First-principles data

ordered ZnSe0.25S0.75 (space group P-43m) / r2SCAN (remark: doubtful: it includes the strain energy of another functional's geometry) / mixing enthalpy with respect to F-43m ZnS and F-43m ZnSe: 7.737 meV per atom
Zn2SeS (space group P-4m2) / MS2 (remark: doubtful: it includes the strain energy of another functional's geometry) / mixing enthalpy with respect to F-43m ZnS and F-43m ZnSe: 9.024 meV per atom